Calculated properties

HgMo2Te4 (P-3m1) by r²SCAN+rVV10 → magnetic moment per atom 0.0 μ_B/atom